Ca3Pd8Zn (space group R3m)
functional: r2SCAN
electronic density of states at the Fermi level N(EF): 0.61 per eV per atom

MgPt3B (space group C2)
functional: r2SCAN
avg. Bader charge (Mg): 1.66 e
avg. Bader charge (Pt): -0.67 e
avg. Bader charge (B): 0.35 e